## RbK3Mg2Ge2 (space group #6)
r²SCAN results
energy of formation: -0.15 eV/atom

## K8HBr3Cl4 (space group R-3m)
r²SCAN+rVV10 shifted to the HSE06 gap results
refractive index at long wavelengths: 1.58
electronic permittivity: 2.49
refractive index at 589 nm: 1.60
birefringence at long wavelengths: 0.000
birefringence at 589 nm: 0.000
Abbe number: 36

## Zr8Sn2C3N3 (space group #164)
r²SCAN results
remark: metallic, and in good metals electrons carry most of the heat
bulk over shear modulus: 1.57
longitudinal sound speed: 6.82 km/s
transverse sound speed: 4.00 km/s
mean sound speed: 4.44 km/s
Debye temperature: 534 K
minimum lattice thermal conductivity: 1.4 W/(m K)

## Sc4SnGe2 (space group I-42d)
r²SCAN results
volume: 21.4 Å³/atom